First-principles data

## H2S on GaN(0001) with the top Ga atoms 75% OH- and 25% H2O-covered, adsorbed as the whole molecule, 0.95 per square nanometre
ωB97M-V//r2SCAN+rVV10 results
remark: not checked against measurements; the slab has an unscreened polarization field; the surface is metastable, as it has a lower form
energy of adsorption, negative when adsorption is favorable: -0.29 eV

## W (110), bare, tetrakis(dimethylamido)hafnium adsorbed on a full inhibitor layer of acetylacetone (enol) (bound by Hacac → C5H7O2* + ½ H2; 2.7 per nm²), less one molecule per cell,, surface cell area 1.48 nm²
optB88-vdW//r2SCAN+rVV10 results
remark: not checked against measurements
non-dissociative adsorption energy (negative if bound): -0.99 eV

## Si(100)-(2×1):H with one H bonded to each Si of every dimer, band of the bend of SiH bonded to three Si (2 modes per cell) at the reacting site after the step Si-H* + MoO2Cl2 → Si-MoO2Cl* + HCl, 1.2 nm² surface cell
GGA-PBEsol results
remark: the product may have lower forms
intensity-weighted mean harmonic frequency: 581 1/cm

## overall ALD reaction MoO2I2(g) + 3 CH3CH2OH(g) → Mo(s) + 3 CH3CHO(g) + 2 H2O(g) + 2 HI(g)
CCSD(T) with measured sublimation enthalpies results
enthalpy of reaction at 298 K: 1.70 eV

## ligand-exchange pathway from PtF6 + AlH(CH3)2 to PtHF5 + Al(CH3)2F in the gas phase
ωB97X-D3(BJ) results
length of the new aluminum–fluorine bond in the second reaction product: 1.67 Å
Mayer bond index for the Al-F bond formed in the second product: 1.06
Al Hirshfeld charge (product 2): 0.65 e

## Cl-atom loss on electron ionization of gaseous SbHCl (products: SbH⁺ + Cl + 2 e⁻)
r2SCAN-D4//ωB97X-D3(BJ) results
remark: not checked against measurements
thermochemical onset at 0 K: 12.02 eV

## Ti on Mo's site beside an adatom of H in free-standing monolayer 2H-MoTe2
HSE06 hybrid DFT results
remark: the same atoms are lower as another defect; such sites, shapes and spins missed their lab check
d_NN(Ti–H), q = +1: 1.84 Å
atomic charge of Ti by Bader partitioning, total charge +1: 1.43 e
d_NN(H–Ti), q = +1: 1.84 Å
atomic charge of H by Bader partitioning, total charge +1: -0.25 e
spin magnetic moment per supercell, charge state 0: 1 μ_B
d_NN(Ti–H), q = 0: 1.84 Å

## gas-phase dissociative electron attachment e⁻ + Si(OH)(OtBu) → Si(OH)⁻ + OtBu
ωB97M-V//ωB97X-D3(BJ) results
remark: not checked against measurements
thermochemical onset at 0 K: 4.58 eV

## gaseous Ga(dmap), dmap: 1-dimethylamino-2-propoxo
PBE0-D3(BJ) results
r(Ga-O) between the central atom and the ligand: 1.857 Å
r(Ga-N) between the central atom and the ligand: 2.415 Å
partial charge on the central Ga from IAO population analysis: 0.32 e
q(Ga) of the central atom from Bader analysis: 0.65 e

## cubic AlRh in Pm-3m, free-standing (110) slab, 4 nm thick,, 19 monolayers
r2SCAN meta-GGA results
Fermi-level DOS per atom: 0.236 states/(eV atom)

## amorphous oxide with a metal composition of In:Ga:Zn = 2:1:1, O atom (bonded to 3 In and 1 Zn at 2.04 to 2.25 Å), non-defective cell, melt-quench realization 3
LAK on r2SCAN geometries results
remark: such values missed their lab check; a learned potential made the glass
oxygen-17 quadrupolar coupling C_Q: -3.77 MHz

## O-deficient, Gd-doped monoclinic Hf0.5Zr0.5O2 (P21/c), 12.5% of cation sites holding Gd and 3.12% of O sites empty for charge neutrality, relaxed lattice parameters and positions (zero stress), one Hf14Zr14Gd4O62 SQS, no configurational averaging
r2SCAN+rVV10 results
remark: not checked against measurements
shortest edge length of the pseudo-cubic unit cell: 5.165 Å
pseudocubic lattice parameter b_pc, with a_pc ≤ b_pc ≤ c_pc: 5.231 Å
longest cell edge in the pseudocubic setting: 5.315 Å

## amorphous SiO2 with 4.1 OH per nm², reaction [C4H10O2Si]H* + HfCl4 → [C4H10O2Si]HfCl3* + HCl at a full inhibitor layer of butyltrihydroxysilane (bound by Si(nBu)(OH)3 + H* → SiC4H11O2* + H2O; 2.8 per nm²), less one molecule per cell,, 1.45 nm² cell, gas at 10 Pa
transition-state theory on HSE06-D3(BJ)//r2SCAN+rVV10 results
remark: not checked against measurements; one patch of a glass that a learned potential made; the slab has a lower form; with estimated vibrations
log10 of the net rate per site in s⁻¹ at 150 °C, ignoring competing reactions: 3.4
log10 of the net rate per site in s⁻¹ at 250 °C, ignoring competing reactions: 4.1
log10 of the net rate per site in s⁻¹ at 350 °C, ignoring competing reactions: 4.1

## θ-Al2O3 in C2/m, vacancy of O, charge -1, spin 1/2, on the O site with 3 Al at a mean 1.79 Å, about Cs symmetry, nucleus: O with 3 Al at 1.75 to 1.90 Å, 1.9 Å from the atom with the most spin, mean of 2 alike
DD-PBE0 on HSE06 geometries results
isotropic ¹⁷O hyperfine constant A_iso: -39.6 MHz
oxygen-17 anisotropic hyperfine constant b, defined by A∥ = a + 2b: -3.74 MHz
¹⁷O quadrupole coupling constant: 2.75 MHz
spin-up minus spin-down electron count in the atom's Voronoi cell: 0.030 electrons

## gas-phase negative ion formation via e⁻ + SeOCl2 → SeCl2 + O⁻
ωB97M-V//ωB97X-D3(BJ) results
remark: not checked against measurements
thermochemical onset at 0 K: 2.07 eV

## two-quintuple-layer α-In2Se3 slab with stacking sequence AcBbA-BcCaB and both tetrahedral sides adjoining the van der Waals gap, biaxial strain ε = -1%, site order: bottom to top, uppercase = anion
HSE06 on r2SCAN+rVV10 geometries results
remark: not checked against measurements; a layer's own planes slip at some shifts, so it may keep its form only by symmetry
VBM vs. upper vacuum level (at 0.26 of Γ→M): -6.889 eV
contribution of layer 1 from the bottom to the valence band maximum: 15 %
contribution of layer 2 from the bottom to the valence band maximum: 85 %
CBM energy at the Γ point referenced to the top-surface vacuum level: -5.579 eV
contribution of layer 1 from the bottom to the conduction band minimum: 49 %
contribution of layer 2 from the bottom to the conduction band minimum: 51 %

## wurtzite GaN with Sc on 8.33% of the cation sites, (0001) film at -3% biaxial strain, one quasi-random Ga44Sc4N48 cell, lowest unconstrained path found for polarization reversal in 48 formula units
r2SCAN meta-GGA results
remark: not checked against measurements
polarisation switching barrier: 115.4 meV per formula unit

## hydroxylated (-111) surface of monoclinic HfO2, bearing 2.3 terminal and 2.3 bridging OH groups per square nanometre, reaction (O)2Hf(C5H5)(NMe2)* + H2O → (O)2Hf(C5H5)(OH)* + HNMe2 (co-reactant's ligand exchange; following O-H* + HfCp(NMe2)3 → O-Hf(C5H5)(NMe2)2* + HNMe2 and then O-H* + O-Hf(C5H5)(NMe2)2* → (O)2Hf(C5H5)(NMe2)* + HNMe2; the grafted Hf is bonded to three O of the surface), 1.31 nm² supercell
ωB97M-V//r2SCAN+rVV10 results
remark: not checked against measurements
adsorption energy before reaction, E(adsorbed) − E(separated): -1.28 eV
E(separated products) − E(separated reactants): -0.47 eV
ΔE_rxn from the separated reactants to the separated products, at the most favourable site found: -0.64 eV
product-complex energy relative to the separated reactants (products adsorbed, not yet desorbed): -1.81 eV
energy needed to release the adsorbed product into the gas phase: 1.35 eV

## formation of the BH⁺/O⁻ ion pair in electron collisions with free B(O)H molecules
PBE0-D3(BJ)//ωB97X-D3(BJ) results
remark: not checked against measurements
thermochemical onset at 0 K: 17.77 eV

## reorganized amorphous InGaZnO4 surface with OH termination after HF adsorption to a coverage of 6.9 nm⁻², 1.16 nm² supercell
r2SCAN+rVV10 results
remark: a rebuilt layer, which a real surface needn't reach; one patch of a glass that a learned potential made
mean net atomic charge (Bader) of added F with 1 Zn neighbours: -0.79 e
average F–Zn distance for added F with 1 bonded Zn neighbours: 1.963 Å

## Li2AgAl in F-43m
r2SCAN + SOC results
remark: not checked against measurements
spin-summed Fermi surface area: 34.3 Å⁻²
average Fermi velocity: 11.0 ×10⁵ m/s
Fermi-level DOS per atom: 0.307 states/(eV atom)

## shorted metal-ferroelectric-metal structure of Pca2_1 Hf0.5Zr0.5O2(001) with Ti-terminated TiN(111) as top and bottom electrodes, 8 cation planes thick, ordered alloy, rock-salt TiN strained to fit the film, abrupt single-domain model, polarization counted from cubic fluorite, with 1/6 O removed for each outermost cation at its top interface, at the bottom electrode
r2SCAN+rVV10 results
remark: this method missed its lab check; a band edge is near the Fermi level in r2SCAN+rVV10, so carriers may spill into the film; includes any change in the interface's bonding
Φ_n(P away from electrode) − Φ_n(P toward electrode): 0.34 eV
change in electron Schottky barrier height on polarization reversal, scaled to a thick film (P away from minus toward the electrode): 0.39 eV
eff. screening length: 0.031 Å

## charge-compensated Al-doped tetragonal HfO2 (P42/nmc) with Al on 6.25% of cation sites and vacancies on 1.56% of O sites, epitaxially strained to the (001) plane of the polar phase at +1% biaxial strain, in its own lowest-energy orientation, single Hf30Al2O63 SQS
HSE06 on r2SCAN+rVV10 geometries results
remark: not checked against measurements; the tetragonal cell is distorted, and is tetragonal only on average
energy of the highest filled state with respect to the polar Pca2_1 film's, with the anions as the alignment reference: -0.08 eV
anion-aligned conduction band edge, with the polar Pca21 film's conduction band edge as zero: 0.49 eV

## SiCl3I adsorbed on Si-terminated TiSi2(111) (Strukturbericht C54)
optB88-vdW//rev-vdW-DF2 results
remark: the same calculation in rev-vdW-DF2 missed its lab check on binding energies
adsorption Gibbs free energy ΔG_ads(T, p) at T = 200 °C and p = 10 Pa, harmonic approximation: 0.70 eV
adsorption Gibbs free energy ΔG_ads(T, p) at T = 300 °C and p = 10 Pa, harmonic approximation: 0.96 eV
adsorption Gibbs free energy ΔG_ads(T, p) at T = 400 °C and p = 10 Pa, harmonic approximation: 1.21 eV